Calculated properties

α-cristobalite SiO$_2$(101) surface with 4.9 single silanol groups per nm², surface O atom (bonded to H and Si, and to Ga of the adsorbate; donating an H bond to O; level with the adsorbate-free surface's top heavy atom) beside intact adsorbed GaF3, coverage 0.61 per nm² by HSE06 ΔSCF on r2SCAN+rVV10 geometries (remark: its lab check passed, but had no case like this) -> core-level O 1s binding energy (from the vacuum level of the adsorbate-free surface, calibrated to one measured line) 540.24 eV, core-level O 1s binding-energy shift (relative to the substrate's own line) 2.28 eV
amorphous Al$_2$O$_3$ with 7.2 F atoms/nm², surface O atom (bonded to H and 2 Al; donating an H bond to F; 2.0 Å below the adsorbate-free surface's top heavy atom) beside reacted HF (split into F (on Al) and H (on O)), coverage 0.90 per nm² by HSE06 ΔSCF on r2SCAN+rVV10 geometries (remark: its lab check passed, but had no case like this; one small patch, and a learned potential made the glass; the surface is metastable, as it has a lower form; other products may be lower) -> core-level O 1s binding energy (from the vacuum level of the adsorbate-free surface, calibrated to one measured line) 539.64 eV, core-level O 1s binding-energy shift (relative to the substrate's own line) 1.92 eV